Calculated properties

Task: estimate the r²SCAN+rVV10 result for an isolated slab with 6 metal-atom layers built from bulk P42/nmc ZrO2 in the (110) orientation (3.6 x 3.6 x 5.2 Å reference cell for hkl, uncovered surfaces) (remark: not checked against measurements; it may have no barrier to the lower form; only metastable).
Answer: ⟨q_Bader⟩ of cations in cation layer 1 (surface layer = 1, average of both faces) 2.61 e, ⟨q_Bader⟩ of cations in cation layer 2 (surface layer = 1, average of both faces) 2.68 e and ⟨q_Bader⟩ of cations in cation layer 3 (surface layer = 1, average of both faces) 2.68 e

Q: What does r²SCAN+rVV10 give for a free-standing (011) film of 8 cation layers cut from polar orthorhombic (Pca21) Hf0.5Zr0.5O2 (polar axis c, Hf and Zr in alternate planes, with 1 × (F⁻ added on the positive face and O replaced by F on the negative face) per 37 Å² cell) (remark: not checked against measurements)?
A: The average cation Bader charge in cation layer 1 (counted from the positive polar surface) is 2.63 e, the average cation Bader charge in cation layer 2 (counted from the positive polar surface) is 2.65 e, the average cation Bader charge in cation layer 3 (counted from the positive polar surface) is 2.67 e, the average cation Bader charge in cation layer 4 (counted from the positive polar surface) is 2.67 e, the average cation Bader charge in cation layer 5 (counted from the positive polar surface) is 2.67 e and the average cation Bader charge in cation layer 6 (counted from the positive polar surface) is 2.67 e.

Task: estimate the r²SCAN+rVV10 result for a (10-10) slab in vacuum with 6 cation layers cleaved from bulk wurtzite AlN (space group P6_3mc) (2×1 surface unit cell, area 31 Å², H2O adsorbed on both sides, 1 on each) (remark: not checked against measurements).
Answer: ⟨q_Bader⟩ of cations in cation layer 1 (surface layer = 1, average of both faces) 2.42 e, ⟨q_Bader⟩ of cations in cation layer 2 (surface layer = 1, average of both faces) 2.41 e and ⟨q_Bader⟩ of cations in cation layer 3 (surface layer = 1, average of both faces) 2.42 e

Task: estimate the r²SCAN+rVV10 result for a polar o-phase (Pca21) HfO2 (010) film with 6 layers of metal ions and vacuum on both sides (polar axis along [001], (1×2) surface cell, no adsorbates) (remark: not checked against measurements).
Answer: ⟨q_Bader⟩ of cations in cation layer 1 (surface layer = 1, average of both faces) 2.57 e, ⟨q_Bader⟩ of cations in cation layer 2 (surface layer = 1, average of both faces) 2.65 e and ⟨q_Bader⟩ of cations in cation layer 3 (surface layer = 1, average of both faces) 2.66 e

Q: What does r²SCAN+rVV10 give for a free-standing (110) film of 7 cation layers cut from zinc blende (F-43m) GaN (4.5 x 4.5 x 4.5 Å reference cell for hkl, uncovered surfaces) (remark: not checked against measurements)?
A: The ⟨q_Bader⟩ of cations in cation layer 1 (surface layer = 1, average of both faces) is 1.52 e, the ⟨q_Bader⟩ of cations in cation layer 2 (surface layer = 1, average of both faces) is 1.60 e, the ⟨q_Bader⟩ of cations in cation layer 3 (surface layer = 1, average of both faces) is 1.60 e and the ⟨q_Bader⟩ of cations in cation layer 4 (surface layer = 1, average of both faces) is 1.61 e.

Q: What does r²SCAN+rVV10 give for a free-standing (001) film of 6 cation layers cut from β (C2/m) Ga2O3 (indexed on a 12.2 × 3.0 × 5.8 Å cell, 2×1 cell, with 2 HCl taken up on each face per 37 Å² cell) (remark: not checked against measurements)?
A: The ⟨q_Bader⟩ of cations in cation layer 1 (surface layer = 1, average of both faces) is 1.92 e, the ⟨q_Bader⟩ of cations in cation layer 2 (surface layer = 1, average of both faces) is 1.96 e and the ⟨q_Bader⟩ of cations in cation layer 3 (surface layer = 1, average of both faces) is 1.96 e.

Q: What does r²SCAN+rVV10 give for a free-standing (100) film of 8 cation layers cut from rock salt (Fm-3m) MgO (2×2 cell, with 2 H2O taken up on each face per 35 Å² cell) (remark: not checked against measurements)?
A: The ⟨q_Bader⟩ of cations in cation layer 1 (surface layer = 1, average of both faces) is 1.68 e, the ⟨q_Bader⟩ of cations in cation layer 2 (surface layer = 1, average of both faces) is 1.67 e, the ⟨q_Bader⟩ of cations in cation layer 3 (surface layer = 1, average of both faces) is 1.67 e and the ⟨q_Bader⟩ of cations in cation layer 4 (surface layer = 1, average of both faces) is 1.67 e.